{"compound": "hexagonal InGaO₃(0001) deposited on orthorhombic Sr₃P₄(100)", "method": "r²SCAN+rVV10", "work of interfacial separation [J/m^2]": 1.45, "dipole-induced potential shift at the interface [eV]": 2.43}
{"compound": "Ga(010)/rutile-structured TiO₂(100)", "method": "r²SCAN+rVV10", "remark": "this method failed a lab check: a work of adhesion's change between two substrates", "work of separation (WoS) [J/m^2]": 0.82, "adhesion energy Wad (capped at twice the metal's surface energy) [J/m^2]": 0.82}
{"compound": "cubic Cu₃NbSe₄(100) deposited on orthorhombic RuP₂(101)", "method": "r²SCAN+rVV10", "work of interfacial separation [J/m^2]": 0.89, "dipole-induced potential shift at the interface [eV]": 0.14}
{"compound": "Pm-3n W(111) on R-3m KTbS2(0001)", "method": "r²SCAN+rVV10", "remark": "this method failed a lab check: work of separation", "work of interfacial separation [J/m^2]": 0.36}
{"compound": "fcc Al(111) deposited on orthorhombic Si₂N₂O(100)", "method": "r²SCAN+rVV10", "remark": "this method failed a lab check: work of separation", "work of interfacial separation [J/m^2]": 2.21}
{"compound": "cubic ThN(110) deposited on cuprite Cu₂O(110)", "method": "r²SCAN+rVV10", "remark": "this method failed a lab check: work of separation", "work of interfacial separation [J/m^2]": 4.41}
{"compound": "Sn(100)/LiGaO₂(100)", "method": "r²SCAN+rVV10", "remark": "this method failed a lab check: a work of adhesion's change between two substrates", "work of separation (WoS) [J/m^2]": 0.59, "adhesion energy Wad (capped at twice the metal's surface energy) [J/m^2]": 0.59, "contact angle θ [degrees]": 90}
{"compound": "orthorhombic Ag₃Sn(100) deposited on hexagonal SrTa₄O₁₁(112̄0)", "method": "r²SCAN+rVV10", "remark": "this method failed a lab check: work of separation", "work of interfacial separation [J/m^2]": 0.52}
{"compound": "cubic Cu₃TaSe₄(110) deposited on cubic ZnGa₂O₄(110)", "method": "r²SCAN+rVV10", "work of interfacial separation [J/m^2]": 1.05, "dipole-induced potential shift at the interface [eV]": 1.58}
{"compound": "Al₃Sc(111)/rutile-structured TiO₂(110)", "method": "r²SCAN+rVV10", "remark": "this method failed its lab check", "work of separation (WoS) [J/m^2]": 1.62, "adhesion energy Wad (capped at twice the metal's surface energy) [J/m^2]": 1.62, "contact angle θ [degrees]": 86}
{"compound": "trigonal GeO₂(101̄1) deposited on orthorhombic GeSe(100)", "method": "r²SCAN+rVV10", "work of interfacial separation [J/m^2]": 0.42}
{"compound": "hexagonal Tm(101̄0) deposited on tetragonal CaMoO₄(001)", "method": "r²SCAN+rVV10", "remark": "this method failed a lab check: work of separation", "work of interfacial separation [J/m^2]": 3.07}
{"compound": "cubic FeCo(110) deposited on tetragonal Pb₂ZrTiO₆(100) [perovskite (110)]", "method": "r²SCAN+rVV10", "remark": "this method failed a lab check: work of separation", "work of interfacial separation [J/m^2]": 1.75}
{"compound": "cubic Si(111) deposited on trigonal BiPO₄(0001)", "method": "r²SCAN+rVV10", "work of interfacial separation [J/m^2]": 1.72, "dipole-induced potential shift at the interface [eV]": -0.37}
{"compound": "Bi(0001)/Sr₂TiO₄(001)", "method": "r²SCAN+rVV10", "remark": "this method failed a lab check: a work of adhesion's change between two substrates", "work of separation (WoS) [J/m^2]": 0.41, "adhesion energy Wad (capped at twice the metal's surface energy) [J/m^2]": 0.41, "contact angle θ [degrees]": 71}
{"compound": "I4/mmm Ca4As2O(001) on Fd-3m MgSc2S4(100)", "method": "r²SCAN+rVV10", "work of interfacial separation [J/m^2]": 0.94}
{"compound": "Chevrel-phase Mo₃Te₄(101̄1) deposited on tetragonal NbAs(001)", "method": "r²SCAN+rVV10", "remark": "the work of separation and contact potential missed their lab checks", "work of interfacial separation [J/m^2]": 0.71, "work function difference (Mo₃Te₄ minus NbAs) [eV]": 0.53}
{"compound": "I-42d MgGeAs2(101) on I-42d CuInSe2(101), fit 2", "method": "r²SCAN+rVV10", "work of separation (WoS) [J/m^2]": 0.81, "dipole-induced energy shift at the interface [eV]": -0.12}
{"compound": "cubic TiC(100) deposited on cubic In₂O₃(100)", "method": "r²SCAN+rVV10", "remark": "this method failed a lab check: work of separation", "work of interfacial separation [J/m^2]": 1.29}
{"compound": "P63/mmc InSe(0001) on Pnma BaCu2S2(101)", "method": "r²SCAN+rVV10", "work of interfacial separation [J/m^2]": 0.35, "d_min (film–substrate) [Å]": 2.41, "dipole-induced potential shift at the interface [eV]": -0.07}
{"compound": "rhombohedral RbErO₂(0001) deposited on trigonal GeO₂(101̄0)", "method": "r²SCAN+rVV10", "work of interfacial separation [J/m^2]": 0.22, "d_min (film–substrate) [Å]": 3.06, "dipole-induced potential shift at the interface [eV]": -3.31}
{"compound": "P6/mmm ZrB2(10-11) on I41md NbAs(001)", "method": "r²SCAN+rVV10", "remark": "the work of separation and contact potential missed their lab checks", "work of interfacial separation [J/m^2]": 2.11, "work function difference (ZrB₂ minus NbAs) [eV]": -0.23}
{"compound": "cubic Ge(111) deposited on rhombohedral Th₃N₄(0001)", "method": "r²SCAN+rVV10", "work of interfacial separation [J/m^2]": 1.45, "dipole-induced potential shift at the interface [eV]": 0.69}
{"compound": "Co(0001)/LiAlO₂(100)", "method": "r²SCAN+rVV10", "remark": "this method failed a lab check: a work of adhesion's change between two substrates", "work of separation (WoS) [J/m^2]": 0.91, "adhesion energy Wad (capped at twice the metal's surface energy) [J/m^2]": 0.91}